Q: What does r2SCAN meta-GGA give for As<sub>Bi</sub><sup>0</sup> in Rh<sub>2</sub>AsBi in No. 14 (supercell of 32 atoms)?
A: The density of states N(E) averaged over approximately E<sub>F</sub> ± 0.4 eV is 0.523 states/eV per atom.

Q: What does r2SCAN meta-GGA give for Zr<sub>5</sub>Sb<sub>3</sub> in No. 193?
A: The density of states N(E) averaged over approximately E<sub>F</sub> ± 0.4 eV is 0.804 states/eV per atom.

Task: estimate the DFT (PBEsol) result for Zr<sub>6</sub>FeAs<sub>2</sub> in No. 189.
Answer: density of states N(E) averaged over approximately E<sub>F</sub> ± 0.4 eV 0.892 states/eV per atom, shear modulus (VRH average) 65.75 GPa, Young's modulus E in the Hill approximation 169.7 GPa, c<sub>11</sub> 218.0 GPa, c<sub>12</sub> 88.55 GPa and c<sub>13</sub> 101.8 GPa

Task: estimate the v2-sregTM result for TaCo2In in Fm-3m.
Answer: density of states N(E) averaged over approximately E<sub>F</sub> ± 0.4 eV 0.264 states/eV per atom, spin polarisation in the vicinity of the Fermi level 76.21 % and largest on-site spin moment 1.090 μ_B

Q: What does r2SCAN meta-GGA give for Se<sub>S</sub> in La<sub>6</sub>SbTe<sub>3</sub>S<sub>2</sub> in No. 12 (1 in every 6 substituted)?
A: The density of states N(E) averaged over approximately E<sub>F</sub> ± 0.4 eV is 0.527 states/eV per atom.

Q: What does DFT-LDA give for V<sub>O</sub><sup>0</sup> (site 3 of 4) in La<sub>3</sub>TiAl<sub>2</sub>O<sub>9</sub> in No. 65 (supercell of 30 atoms)?
A: The density of states N(E) averaged over approximately E<sub>F</sub> ± 0.4 eV is 0.227 states/eV per atom, the spin polarisation in the vicinity of the Fermi level is 40.17 %, the net spin magnetic moment per cell is 1.837 μ_B and the largest on-site spin moment is 0.790 μ_B.

Q: What does HSE06 hybrid DFT give for Co2PdSe4 in C2/m?
A: The density of states N(E) averaged over approximately E<sub>F</sub> ± 0.4 eV is 0.278 states/eV per atom, the max. Γ phonon freq. (computed cell) is 290.0 cm^-1 and the formation energy referenced to the C2/m phases of Pd<sub>3</sub>Se<sub>4</sub> and Co<sub>3</sub>Se<sub>4</sub> is 73.38 meV atom⁻¹.

Q: What does r²SCAN+SOC give for Al<sub>Li</sub> in LiNi<sub>2</sub>P<sub>2</sub> in No. 139 (1 in every 5 substituted)?
A: The density of states N(E) averaged over approximately E<sub>F</sub> ± 0.4 eV is 0.453 states/eV per atom.

Task: estimate the r2SCAN meta-GGA result for Ca3Mg2Ga in Cmmm.
Answer: density of states N(E) averaged over approximately E<sub>F</sub> ± 0.4 eV 0.621 states/eV per atom

Q: What does revTPSS give for a neutral Ir vacancy (next to 3 Ca and 6 Sn) in CaIrSn in P31m (27-atom cell)?
A: The density of states N(E) averaged over approximately E<sub>F</sub> ± 0.4 eV is 0.568 states/eV per atom.

Task: estimate the vdW-DF-C09 result for Au substituting for Pd in Y3PdAg2 in P4/mmm (1 in 4).
Answer: density of states N(E) averaged over approximately E<sub>F</sub> ± 0.4 eV 0.772 states/eV per atom

Q: What does HSE06 hybrid DFT give for Na<sub>Zr</sub> in Zr<sub>2</sub>Cu<sub>2</sub>GeSiP<sub>2</sub> in No. 115 (1 in every 8 substituted)?
A: The density of states N(E) averaged over approximately E<sub>F</sub> ± 0.4 eV is 0.182 states/eV per atom.

Q: What does r²SCAN+rVV10 give for Pd<sub>Ir</sub> in LiSr<sub>3</sub>IrO<sub>6</sub> in No. 167 (1 in every 4 substituted)?
A: The density of states N(E) averaged over approximately E<sub>F</sub> ± 0.4 eV is 0.227 states/eV per atom, the spin polarisation in the vicinity of the Fermi level is -96.66 %, the net spin magnetic moment per cell is 7 μ_B and the largest on-site spin moment is 1.121 μ_B.

Q: What does v2-sregTM give for SrRh<sub>2</sub>P<sub>2</sub> in No. 139?
A: The density of states N(E) averaged over approximately E<sub>F</sub> ± 0.4 eV is 0.657 states/eV per atom.

Q: What does DFT-LDA give for Cu<sub>Pt</sub> in SrPt<sub>2</sub>GaAl in No. 119 (1 in every 10 substituted)?
A: The density of states N(E) averaged over approximately E<sub>F</sub> ± 0.4 eV is 0.470 states/eV per atom.

Q: What does HSE06 hybrid DFT give for Ta<sub>4</sub>Al<sub>2</sub>CN in No. 164?
A: The density of states N(E) averaged over approximately E<sub>F</sub> ± 0.4 eV is 0.235 states/eV per atom.

Q: What does r2SCAN meta-GGA give for Ca<sub>3</sub>PtZn<sub>8</sub> in No. 166?
A: The density of states N(E) averaged over approximately E<sub>F</sub> ± 0.4 eV is 0.401 states/eV per atom.

Task: estimate the r²SCAN+SOC result for K substituting for Y in AlB2-type YB2 in P6/mmm (1 in 8).
Answer: density of states N(E) averaged over approximately E<sub>F</sub> ± 0.4 eV 0.312 states/eV per atom

Task: estimate the DFT-LDA result for Ni<sub>6</sub>CoCu<sub>2</sub>In<sub>6</sub> in No. 148.
Answer: density of states N(E) averaged over approximately E<sub>F</sub> ± 0.4 eV 0.766 states/eV per atom, spin polarisation in the vicinity of the Fermi level -25.68 % and largest on-site spin moment 1.644 μ_B

Q: What does r2SCAN meta-GGA give for Au substituting for Zn in Cu2ZnSnSe3Te in Cm (1 in 4)?
A: The density of states N(E) averaged over approximately E<sub>F</sub> ± 0.4 eV is 0.254 states/eV per atom.

Q: What does r²SCAN+SOC give for V<sub>Sc</sub><sup>0</sup> in ScRh<sub>2</sub>Si in No. 139 (supercell of 32 atoms)?
A: The density of states N(E) averaged over approximately E<sub>F</sub> ± 0.4 eV is 0.324 states/eV per atom.

Task: estimate the DFT (PBEsol) result for Au<sub>Pt</sub><sup>0</sup> (site 1 of 2) in Pt<sub>4</sub>AuZn<sub>10</sub> in No. 12 (supercell of 45 atoms).
Answer: density of states N(E) averaged over approximately E<sub>F</sub> ± 0.4 eV 0.327 states/eV per atom

Q: What does r2SCAN meta-GGA give for trigonal WMoCu₂Al₈ in P312?
A: The density of states N(E) averaged over approximately E<sub>F</sub> ± 0.4 eV is 0.547 states/eV per atom.

Task: estimate the r2SCAN meta-GGA result for H<sub>N</sub> in anti-NiAs-type niobium nitride (1 in every 18 substituted).
Answer: density of states N(E) averaged over approximately E<sub>F</sub> ± 0.4 eV 0.269 states/eV per atom

Q: What does DFT (PBEsol) give for Ba<sub>2</sub>Ti<sub>5</sub>O<sub>9</sub> in No. 123?
A: The density of states N(E) averaged over approximately E<sub>F</sub> ± 0.4 eV is 0.340 states/eV per atom.

Task: estimate the HSE06 hybrid DFT result for V<sub>Sc</sub><sup>0</sup> (11-fold site) in Sc<sub>2</sub>Pd<sub>3</sub>Sn<sub>2</sub> in No. 160 (supercell of 28 atoms).
Answer: density of states N(E) averaged over approximately E<sub>F</sub> ± 0.4 eV 0.493 states/eV per atom

Q: What does DFT (PBEsol) give for B<sub>As</sub><sup>0</sup> in Nb<sub>5</sub>B<sub>2</sub>As in No. 69 (supercell of 32 atoms)?
A: The density of states N(E) averaged over approximately E<sub>F</sub> ± 0.4 eV is 0.355 states/eV per atom.

Q: What does r²SCAN+rVV10 give for Ag<sub>Hf</sub><sup>0</sup> in HfCo<sub>4</sub>Ag in No. 216 (supercell of 24 atoms)?
A: The density of states N(E) averaged over approximately E<sub>F</sub> ± 0.4 eV is 0.840 states/eV per atom, the spin polarisation in the vicinity of the Fermi level is -57.12 %, the net spin magnetic moment per cell is 25.33 μ_B and the largest on-site spin moment is 1.834 μ_B.

Task: estimate the DFT-LDA result for NiAg<sub>8</sub> in No. 139.
Answer: density of states N(E) averaged over approximately E<sub>F</sub> ± 0.4 eV 0.446 states/eV per atom

Task: estimate the mBEEF result for Sn<sub>3</sub>Ge<sub>2</sub> in No. 5.
Answer: density of states N(E) averaged over approximately E<sub>F</sub> ± 0.4 eV 0.084 states/eV per atom

Task: estimate the DFT (PBEsol) result for a neutral Pd vacancy in Y2IrPdC in P4/mmm (40-atom cell).
Answer: density of states N(E) averaged over approximately E<sub>F</sub> ± 0.4 eV 0.430 states/eV per atom

Task: estimate the r²SCAN+D3(BJ) result for In<sub>3</sub>AlN<sub>3</sub>As in No. 6 (remark: doubtful: it relaxed to a cell whose proportions differ from the given one's by over 8%).
Answer: density of states N(E) averaged over approximately E<sub>F</sub> ± 0.4 eV 0.072 states/eV per atom